We ran HISS on the (1 1 0) tetragonal FeSi2 surface (7.6 Å film) and found that its DOS near EF (about ±0.2 eV) is 0.274 states/eV per atom.
We ran SOGGA on the (110) surface of Ni3Te2Se4 in C2/m (10.8 Å film) and found that its DOS near EF (about ±0.2 eV) is 0.685 states/eV per atom.